{"formula": "CGaY2", "sg": "P63/mmc", "xc": "DFT-r2SCAN", "mean atomic volume [Å3/atom]": 21.5}
{"formula": "Sn3GeTe4", "sg": "R3m", "xc": "r2SCAN+rVV10", "mean atomic volume [Å3/atom]": 31.2}